Calculated properties

With PBE, we obtain for the (010) facet of indium gallium aluminum arsenide (In₂GaAlAs₄) (Cm) (4.2 Å film) a calculated band gap of 1.71 eV.